DFT results

r2SCAN meta-GGA predicts that an O atom (bonded to 3 Ga; 3.68 Å from the defect) at interstitial H (charge -1; as H on metal; nearest metals Ga at 1.5 Å, Ga at 2.0 Å, Ga at 3.2 Å, Zn at 3.3 Å and Ga at 3.6 Å) in non-crystalline Ga-Zn oxide of metal composition Ga:Zn = 5:1 (remark: such values missed their lab check; a learned potential made the glass; usually not the lowest form at this charge; includes a lasting rearrangement of the glass) has an oxygen-17 quadrupolar coupling C_Q of 5.33 MHz and a quadrupole asymmetry parameter η of 0.38.

r2SCAN meta-GGA gives an O atom (bonded to 4 In; 3.32 Å from the defect) at an O vacancy holding two H (charge +2; as one H on metal and a hydroxyl; the missing O was bonded to 2 In and 2 Zn; nearest metals In at 2.0 Å, Zn at 2.1 Å, In at 2.7 Å, Zn at 3.3 Å and Zn at 3.4 Å) in non-crystalline In-Zn oxide of metal composition In:Zn = 2:1 (remark: not checked against measurements; a learned potential made the glass; without the cell's charged background, about 0.2 eV higher per unit of positive charge; with the core hole its sign may differ) an initial-state O 1s core-level shift (CLS) from the mean O binding energy in the defect-free film of 0.37 eV and a defect-induced initial-state shift in the O 1s binding energy of the same atom of 0.01 eV.